DFT results

With Eliashberg theory (on r2SCAN's linear response, with PBEsol's spin-orbit correction), we obtain for BiPtTe (P2₁3, #198) a λ_ep⟨(ħω)²⟩ of 59.8 meV² and a r2SCAN logarithmically averaged phonon energy ħω_log, with the spin-orbit coupling correction if any of 9.2 meV.
With r2SCAN+rVV10, we obtain for the Ba₂VS₄(101̄) surface (P2₁/m, #11) a surface energy per unit area of 0.4 J m-2.
With r2SCAN+rVV10, we obtain for Sr₇Bi₃O₂ (I4/mmm, #139) a formation energy from the elements of -1.7 eV atom⁻¹.
Calculations on ZnInGaTe₄ (I4̄, #82) with phonons at Γ and the response to a field (r2SCAN+rVV10) yield a static permittivity entered in the AMSET transport calculation of 11.8 and an effective energy of the polar optical phonons of 22 meV.